Q: What does r²SCAN give for LiAg2PaS4 (P2/m)?
A: The effective mass of electrons is 5.10 m_e.